{"formula": "BaNi2V2O8", "sg": "R-3", "case": "(0001) surface, ending in half a plane of Ba over O", "xc": "r²SCAN+U", "outward relaxation of surface Ba atoms relative to the slab center [angstrom]": -0.40}
{"formula": "SnGa2Se4", "sg": "Cccm, #66", "case": "(010) face, a half-occupied layer of Sn termination above Se", "xc": "r²SCAN+rVV10", "outward relaxation of surface Sn atoms relative to the slab center [angstrom]": -0.58}
{"formula": "OsCuSr2O6", "sg": "I4/m, #87", "case": "(112) face, a half-occupied layer of O termination above O", "xc": "r2SCAN", "outward relaxation of surface O atoms relative to the slab center [angstrom]": -0.17}
{"formula": "SnAuSm", "sg": "P6_3mc, #186", "case": "(10-10) face, a half-occupied layer of Sm termination above AuSn", "xc": "r2SCAN", "outward relaxation of surface Sm atoms relative to the slab center [angstrom]": -0.49}
{"formula": "tetragonal sodium aluminium hydride", "case": "(112) face, H termination above H", "xc": "r2SCAN", "outward relaxation of surface H atoms relative to the slab center [angstrom]": 0.17}
{"formula": "PdNiAs", "sg": "P-62m, #189", "case": "(10-10) face, Pd termination above As", "xc": "r2SCAN", "outward relaxation of surface Pd atoms relative to the slab center [angstrom]": -0.24}
{"formula": "GaPdAgO4", "sg": "Imma, #74", "case": "(101) face, a half-occupied layer of Ga termination above Ag", "xc": "r2SCAN", "outward relaxation of surface Ga atoms relative to the slab center [angstrom]": -0.17}
{"formula": "In3Pd5", "sg": "Pbam, #55", "case": "(010) face, a half-occupied layer of PdIn termination above Pd", "xc": "r2SCAN", "outward relaxation of surface Pd atoms relative to the slab center [angstrom]": -0.35, "outward relaxation of surface In atoms relative to the slab center [angstrom]": -0.01}
{"formula": "Ru2Y5", "sg": "C2/c, #15", "case": "(100) face, Y termination above Ru", "xc": "r2SCAN", "outward relaxation of surface Y atoms relative to the slab center [angstrom]": -0.10}
{"formula": "Cu2CeGe2", "sg": "I4/mmm, #139", "case": "(001) face, a half-occupied layer of Ce termination above Ge", "xc": "r2SCAN", "outward relaxation of surface Ce atoms relative to the slab center [angstrom]": -0.40}
{"formula": "aluminum orthoarsenate", "sg": "P3_121, #152", "case": "(01-12) face, O termination above O", "xc": "r2SCAN", "outward relaxation of surface O atoms relative to the slab center [angstrom]": -1.02}
{"formula": "Sc2O2Te", "sg": "I4/mmm, #139", "case": "(001) face, a half-occupied layer of Te termination above Sc", "xc": "r2SCAN", "outward relaxation of surface Te atoms relative to the slab center [angstrom]": -0.12}
{"formula": "GaVCo2", "sg": "Fm-3m, #225", "case": "(110) face, GaVCo2 termination above GaVCo2", "xc": "r2SCAN", "outward relaxation of surface Co atoms relative to the slab center [angstrom]": -0.10, "outward relaxation of surface V atoms relative to the slab center [angstrom]": -0.05, "outward relaxation of surface Ga atoms relative to the slab center [angstrom]": 0.14}
{"formula": "MnBaRbO4", "sg": "Pnma, #62", "case": "(210) face, O termination above O", "xc": "r²SCAN+U", "outward relaxation of surface O atoms relative to the slab center [angstrom]": -0.21}
{"formula": "GaCoY", "sg": "Pnma, #62", "case": "(101) face, Y termination above YGa", "xc": "r2SCAN", "outward relaxation of surface Y atoms relative to the slab center [angstrom]": -0.10}
{"formula": "RhSbS", "sg": "P2_13, #198", "case": "(110) face, S termination above Rh", "xc": "r2SCAN", "outward relaxation of surface S atoms relative to the slab center [angstrom]": -0.09}